First-principles data

Q: What does DFT (PBEsol) give for Si (silicon) (#227) (in shear on (001) along [100], other stresses relaxed) (remark: the same calculation in r2SCAN missed its lab check; in r2SCAN an instability sets in before the peak)?
A: The theoretical strength in shear τth (first local maximum of the Cauchy stress) is 11.0 GPa.